rhombohedral GeO6SnZn2 (R3, #146) (-3% equibiaxial strain in (0001)) was studied in rigid-ion Morse (force field), where its cell volume per atom equals 10 Å³/atom.